DFT results

Task: estimate the HSE06 hybrid DFT result for NaNS2O4F2 (P21/c).
Answer: computed E_g^dir 7.64 eV and computed E_g^SOC 7.64 eV

Task: estimate the r2SCAN meta-GGA result for Sc3S4 (No. 12).
Answer: computed energy band gap 0.00 eV

Task: estimate the r2SCAN meta-GGA result for Pd2PuLaAs2O2 (No. 99).
Answer: Pu spin moment magnitude (with SOC) 4.12 μB

Q: What does r²SCAN+U give for CoB4O7 (Cmcm)?
A: The mean atomic spin moment of cobalt including its induced spin density is 3 μB.